rev-vdW-DF2 predicts that the Rh(CH₂CHCH₂)(CO)* fragmentation step giving Rh(CH₂CHCH₂)* + CO* on an Rh(100) slab has a Rh-C distance in the transition state (breaking bond) of 2.69 Å, a magnitude of the transition state's imaginary frequency (rigid slab) of 84 cm-1, a net Bader charge on the adsorbate in the transition state of -0.35 e and a zero-point correction to the forward barrier of -0.01 eV.